Computed values

DFT-LDA gives WMoAl$_{2}$ (Cmmm, No. 65) a D(E) averaged from about 0.2 eV below to about 0.2 eV above E$_{F}$ of 0.597 states/eV per atom and an average band velocity magnitude at E$_{F}$ of 6.709 10⁵ m/s.
GGA-PBEsol gives Y$_{3}$Ru$_{2}$Au (P4/mmm, No. 123) (+3% uniaxial strain parallel to [100]) (remark: without LO-TO splitting) an ω$_{max}$(Γ) of 217 cm⁻¹.
r2SCAN+SOC predicts that Sn$_{5}$Si$_{2}$C (P3m1, No. 156) (pressure: 8 GPa) has a D(E) averaged from about 0.2 eV below to about 0.2 eV above E$_{F}$ of 0.189 states/eV per atom.
r2SCAN meta-GGA gives BaSrPb$_{4}$Te$_{6}$ (C2/m, No. 12) (-2.4% uniaxial strain parallel to [010]) a longest Pb bond length in the first coordination shell of 3.355 Å and a mean lateral strain ε$_{lat}$ of 0.782 %.
r2SCAN meta-GGA gives HfZrNi$_{4}$B$_{4}$ (Cmmm, No. 65) (applied [001]–[010] shear of +2.4%) a wavenumber of the lowest-lying optical phonon at the Brillouin zone centre (negative if imaginary) of 145.6 cm⁻¹.
GAM gives SrCu$_{2}$Se$_{2}$ (P$\bar{3}$m1, No. 164) an electron effective mass of 0.10 mₑ.
r2SCAN meta-GGA gives Sr$_{2}$ZnIn$_{3}$ (Cm, No. 8) (in the Sr$_{2}$MgIn$_{3}$ lattice) a D(E) averaged from about 0.2 eV below to about 0.2 eV above E$_{F}$ of 0.343 states/eV per atom, a direction-averaged Drude plasma frequency of 3.146 eV and a ⟨ρλ⟩ (orientational average) of 30.15 10⁻¹⁶ Ω m².
HSE06 hybrid DFT predicts that rubidium tellurite (Rb$_{2}$TeO$_{3}$) (P321, No. 150) ((0001) plane strained biaxially by +0.75%) has a lattice constant a of 6.615 Å, a c of 7.560 Å, a D$_{calc}$ of 4.017 g/cm^3, an average nearest-neighbor distance of 2.224 Å, a shortest Rb–neighbor distance in the first coordination shell of 2.868 Å and a longest Rb bond length in the first coordination shell of 3.214 Å.
r2SCAN+SOC gives Cu5In (C2/m) a D(E) averaged from about 0.2 eV below to about 0.2 eV above E$_{F}$ of 0.300 states/eV per atom.
DFT-LDA predicts that W$_{3}$TiV$_{2}$C$_{6}$ (P3m1, No. 156) has a D(E) averaged from about 0.4 eV below to about 0.4 eV above E$_{F}$ of 0.494 states/eV per atom.
GGA-PBEsol gives Ba$_{4}$As$_{2}$BrI (R$\bar{3}$m, No. 166) a ΔH$_{f}$ of -1.62 eV/atom.
GGA-PBEsol gives In$_{2}$AlGaSe$_{6}$ (P1, No. 1) (pressure: 8 GPa) a calculated min. direct gap of 0.920 eV.